Computed values

compound & symmetry & method & formation energy [eV/atom] \\
\hline
GaIn4P4As & R3m & SevenNet-0 (machine-learned potential) & -0.2 \\